Simulation summary

At the DFT-HSE06 level, Cs2BeTiO4 in F-43m, #216 shows a computed energy band gap of 6.08 eV.
According to DFT-r2SCAN, Sc5Ga7O18 in P31m has a hydrogenic donor binding energy of 25.38 meV, an aB* of a hydrogen-like donor of 17.0 Å and a static dielectric constant for point-charge screening of 16.6.
According to DFT-r2SCAN, the (11-20) surface of Au5Ga in P63/mcm has a specific surface energy of 0.75 J m⁻².
According to r2SCAN+rVV10, SrHgO2 in R-3m, #166 has a ΔEf of -1.88 eV/atom.
According to DFT-r2SCAN, thallium(I) arsenate in P63, #173 has a cell volume per atom of 21.5 A^3/atom.
At the DFT-HSE06 level, Y(SH)S in P21/m, #11 shows a computed smallest valence-to-conduction band separation at the same k-point of 3.12 eV.
According to DFT-r2SCAN, SiC: 4H-SiC with 1 C, 2 N and 1 P added, and 3 Si removed, structure fa2999 has a net change in energy since the start of -14.27 eV.
At the DFT-r2SCAN level, NiGeTe in Pca21 shows a calculated density of 7.71 g/cc, an E_compound − E_competing phases of 82 meV/atom, a cohesive energy (E_coh) of 3.73 eV/atom and a total density of states (TDOS) at EF of 0.17 per eV per atom.
At the DFT-r2SCAN level, Na2ZnGeO4 in Pc, #7 shows a calculated density of 3.89 g/cc, an E_compound − E_competing phases of -20 meV/atom and a cohesive energy (E_coh) of 4.25 eV/atom.
According to r2SCAN+rVV10, Pd2Pt2SeS3 in P-4m2 has a net magnetization of 0.00 Bohr magnetons per atom.
At the r2SCAN+rVV10 level, CsBeBN2 in P1 shows a calculated density of 4.24 g/cc, an E_compound − E_competing phases of -34 meV/atom and a cohesive energy (E_coh) of 5.17 eV/atom.
At the r2SCAN+rVV10 level, Hf2Bi in C2/m, #12 shows a cell volume per atom of 23.4 A^3/atom.
According to DFT-PBE, zirconium silicon telluride in Cmcm, #63 has a computed energy band gap of 0.00 eV.
According to VASP (HSE06 single points, Freysoldt), the F–Ti pair in polar HfO2 with F on a 3-fold site for Δμ(O) = −4 eV has a trap depth Et for the first electron of 2.87 eV, an ionic relaxation energy for the first excess electron of 0.884 eV and an E_binding of 0.0523 eV.
At the r2SCAN+rVV10 level, a (110)-oriented surface of HfMoTc2 in Fm-3m, #225 shows a specific surface energy of 3.14 J m⁻².
At the DFT-r2SCAN level, thorium oxyselenide in P4/nmm, #129 shows a hydrogenic donor binding energy of 14.77 meV, an aB* of a hydrogen-like donor of 19.5 Å and a static dielectric constant for point-charge screening of 24.7.
At the DFT-r2SCAN level, SrHgSnS4 in I-4 shows a calculated density of 4.79 g/cc, an E_compound − E_competing phases of 37 meV/atom and a cohesive energy (E_coh) of 3.44 eV/atom. Experiment gives SrHgSnS4 (orthorhombic) a density of 4.966 g/cm³ (calculated from X-ray cell).
At the DFT-r2SCAN level, CdMo6S8 in R-3 shows a cell volume per atom of 18.5 A^3/atom.
At the DFT-r2SCAN level, Rb2BeSiO4 in F-43m, #216 shows a cell volume per atom of 13.4 A^3/atom.
At the DFT-r2SCAN level, Sc5CO4 in I4/m shows a calculated density of 4.41 g/cc, an E_compound − E_competing phases of -24 meV/atom, a cohesive energy (E_coh) of 6.72 eV/atom and a total density of states (TDOS) at EF of 0.32 per eV per atom.
According to DFT-r2SCAN, Ti3Nb7Ge6 in P-62m, #189 has a cell volume per atom of 16.8 A^3/atom.
According to VASP (PBEsol), GaSe doped to 10^18 cm⁻³ with zinc and grown at 600 °C with the anion chemical potential a fraction 1 of the way from the anion-poor to the anion-rich limit has a log₁₀ of the free-hole density nh in cm⁻³ of 17.70, a log₁₀(compensating charge density/cm⁻³) of 14.96, a log10 dopant solubility [cm^-3] of 17.58 and a chemical-potential supersaturation of 0.0956 eV.
At the r2SCAN+rVV10 level, Tl2CuRhCl6 in R3, #146 shows a calculated density of 5.51 g/cc and a cohesive energy (E_coh) of 3.25 eV/atom.
At the DFT-r2SCAN level, calcite-type aluminum orthoborate shows a computed energy band gap of 6.85 eV.